* indium gallium zinc oxide in #160, antimony atom occupying a zinc lattice site (Sb_Zn), ordered model, charge +1, no free-carrier scattering, 1e20 defects/cm³: HSE06 (partly with r2SCAN force constants) + T-matrix and Boltzmann transport (remark: the same calculation in r2SCAN missed its lab check on dopants that give free carriers; the real, disordered material conducts heat much less well) average phonon-defect scattering rate at 0.5 THz due to the mass difference only 0.0037 ns⁻¹, average phonon-defect scattering rate at 1 THz due to the mass difference only 0.068 ns⁻¹, average phonon-defect scattering rate at 1.5 THz due to the mass difference only 0.45 ns⁻¹, average phonon-defect scattering rate at 2 THz due to the mass difference only 2.6 ns⁻¹, average phonon-defect scattering rate at 3 THz due to the mass difference only 25 ns⁻¹, average phonon-defect scattering rate at 4 THz due to the mass difference only 40 ns⁻¹
* Mo (110), bare, MoCl5 adsorbed on a full inhibitor layer of acetylacetone (enol) (bound by Hacac → C5H7O2* + ½ H2; 3.3 per nm²), 1.54 nm² cell: r2SCAN+rVV10 (remark: the adsorbed precursor is ionized, so this holds only at about one per cell) closest approach of the molecule's Mo to any inhibitor H atom 2.91 Å, height of the precursor's Mo relative to the undisturbed layer's topmost non-H atom 2.5 Å, q_Bader of the adsorbed molecule -0.86 e